1. rutile TiO2 with 2 Al for Ti and 1 O vacancy in 8 formula units, lowest arrangement found, (110) film strained 50% of the way to the lattice of IrO2, space group Cm, the ideal rutile cell's axes a ≤ b, single domain at 0 K and fixed strain: LDA (remark: the same calculation in r2SCAN+rVV10 missed its lab check; undoped rutile TiO2 comes out much too soft) orientationally averaged static dielectric constant 54.7, static ε<sub>r</sub> perpendicular to the film surface 35.3, a-axis static dielectric constant 34.2, static permittivity in the b direction 34.2, c-axis static κ 95.7
2. the gas-phase reaction Ge(NiPr2)4 → Ge(NHiPr)(NiPr2)3 + propene: r2SCAN-D4//PBE0-D3(BJ) (remark: not checked against measurements) reaction enthalpy at 298 K 10.3 kJ mol⁻¹
3. the reactant complex of the gas-phase oxidative addition MoCp(CO)(NO) + CH3CH2I → Mo(C2H5)CpI(CO)(NO), singlet: ωB97X-D3(BJ) C-I bond length (bond that breaks during the reaction) 2.14 Å, Mayer bond order of the C–I bond broken in the reaction 0.98, distance between the Mo and C atoms that become bonded in the reaction 3.88 Å, bond order (Mayer) of the Mo–C bond formed on going from reactants to products 0.00, distance between the Mo and I atoms that become bonded in the reaction 2.70 Å, bond order (Mayer) of the Mo–I bond formed on going from reactants to products 0.64
4. the gas-phase dissociation AsH2(OSiMe3) → AsH2 + OSiMe3: ωB97M-V//ωB97X-D3(BJ) (remark: not checked against measurements) bond dissociation energy at 0 K 3.40 eV
5. reaction SiH3OCH(CH2N(CH3)2)(CH3)* → dmap* + SiH3* on Ni/Si-terminated NiSi(010) (axes b < a < c), dmap: 1-dimethylamino-2-propoxide: optB88-vdW//rev-vdW-DF2 (remark: the same calculation in rev-vdW-DF2 missed its lab check; the saddle has no imaginary mode on a rigid slab; the barrier may be too low, as DFT didn't follow the whole path; it probably has a faster way to split; the top lies below the separated reactants or products) activation energy from the adsorbed reactant -0.05 eV, E<sub>TS</sub> − E(gas-phase reactant) -1.56 eV
6. single Ir adatom on Ir(111) with O preadsorbed at 3.9 × 10¹⁴ atoms/cm², 1.03 nm² of surface per periodic cell: RPBE//rev-vdW-DF2 (remark: the same calculation in rev-vdW-DF2 missed its lab check on clean surfaces) formation energy relative to Ir(s) 1.08 eV, ΔΔE_ads vs. clean surface (positive = weaker binding) -0.64 eV
7. polar orthorhombic (Pca21) Hf<sub>0.5</sub>Zr<sub>0.5</sub>O<sub>2</sub> with Y on 6.25% of the cation sites and compensating vacancies on 1.56% of the O sites, Hf<sub>15</sub>Zr<sub>15</sub>Y<sub>2</sub>O<sub>63</sub> SQS (one configuration), (111) film strained biaxially by +1%, collective polarization reversal with role reversal of polar and spacer layers: r2SCAN+rVV10 average displacement of the anions with respect to the cations 0.510 Å, average effective charge carried by an anion during switching -1.96 e
8. cassiterite (SnO<sub>2</sub>), arsenic replacing tin, charge +1, atom: Sn with 6 O at 2.03 to 2.13 Å, 3.2 Å from the defect: HSE06 ΔSCF on r2SCAN geometries (remark: such values missed their lab check, which had only other elements) E<sub>B</sub>(Sn 3d) − E<sub>B</sub>(Sn 3d, perfect crystal) 0.55 eV
9. 4H-SiC(0001), with one H on each top Si atom, after adsorbing 4.1 HF per nm², 0.98 nm² cell: r2SCAN+rVV10 (remark: a rebuilt layer, which a real surface needn't reach; on the hexagonally stacked one of this polytype's two terraces; this method missed its lab check on level shifts) valence-band maximum (VBM) of the upper half-slab on the absolute vacuum scale -6.76 eV, LUMO level of the upper half of the slab relative to vacuum -3.75 eV
10. HF-induced B–O bond rupture in aqueous solution for the borosilicate glass model B(OH)F-OSi(OH)<sub>3</sub>, associative pathway, 3 additional explicit waters, etchant concentration 1 mol/L: DLPNO-CCSD(T)/CBS//B3LYP-D4 plus ωB97M-V/SMD solvation (remark: this method missed its lab check; in ωB97M-V/SMD it lies below a neighboring minimum, so is no barrier from that side) ΔG of TS2 vs. separated reactants (H transfer, 25 °C) 13.4 kJ mol⁻¹
11. HfO2 (space group P42/nmc), H on O's site: DD-RSH-CAM (remark: the carriers may be the host's own; a further charge may be stable; this method missed its lab check) highest stable charge state 3 e, lowest stable net charge 1 e
12. oxidation of the Si–H bond in the silicon cluster model Si(SiH<sub>3</sub>)<sub>3</sub>–H by ClO⁻ in aqueous solution, stepwise oxidative pathway, 1 M etchant, 3 added explicit waters: ωB97M-V/C-PCM//B3LYP-D4 (remark: this method missed its lab check; the change with temperature is unreliable) log10 of the pseudo-first-order Eyring rate constant per bond in s⁻¹ at 80 °C and 1 mol/L etchant -2.9